{"formula": "Na2In2SiS6", "sg": "Cc", "case": "neutral sodium vacancy (5-fold site), 44-site supercell, all Δμ = 0 relative to the elemental phases", "xc": "HSE06", "formation energy [eV]": 3.99}
{"formula": "Ba2MgAl3Ge4", "sg": "P-4m2", "case": "neutral germanium vacancy (site 2 of 3), 30-site supercell, all Δμ = 0 relative to the elemental phases", "xc": "r²SCAN", "formation energy [eV]": 0.65}
{"formula": "InAlPSb", "sg": "Cm", "case": "neutral Al vacancy (site 3 of 4), 32-atom cell, from the pure elements", "xc": "MACE-MPA-0+D3(BJ) (machine-learned potential)", "formation energy [eV]": 1.80}
{"formula": "BaIr2PdGa4", "sg": "R-3m", "case": "neutral gallium vacancy (13-fold site), 32-site supercell, all Δμ = 0 relative to the elemental phases", "xc": "SG4", "remark": "doubtful: it includes the strain energy of another functional's geometry", "formation energy [eV]": 2.43}
{"formula": "RuNi6Zn", "sg": "P4/mmm", "case": "neutral Zn vacancy, 32-atom cell, from the pure elements", "xc": "GGA-PBEsol", "remark": "doubtful: the cells may be in different spin or electronic states, so their differences needn't come from the stated change", "formation energy [eV]": 2.37}
{"formula": "HfTi2In", "sg": "P4/mmm", "case": "neutral hafnium-on-indium antisite, 32-site supercell, all Δμ = 0 relative to the elemental phases", "xc": "r²SCAN", "formation energy [eV]": 1.09}
{"formula": "In5Al3As8", "sg": "Pm", "case": "neutral indium vacancy (site 2 of 5), 32-site supercell, all Δμ = 0 relative to the elemental phases", "xc": "LDA", "remark": "doubtful: it includes the strain energy of another functional's geometry", "formation energy [eV]": 3.46}
{"formula": "MgPt6Pd", "sg": "Fm-3m", "case": "neutral palladium-on-magnesium antisite, 32-site supercell, all Δμ = 0 relative to the elemental phases", "xc": "SG4", "remark": "doubtful: it includes the strain energy of another functional's geometry", "formation energy [eV]": 2.39}